Simulation summary

Formula	System	Functional	Remark	⁷¹Ga quadrupolar coupling constant C_Q [MHz]	η_Q
amorphous InGaZnO4 of low density (5.53 g/cm³)	Ga atom (bonded to 4 O at 1.83 to 1.87 Å), defect-free, quenched sample 8	r2SCAN	such values missed their lab check; a learned potential made the glass	-14.5	0.84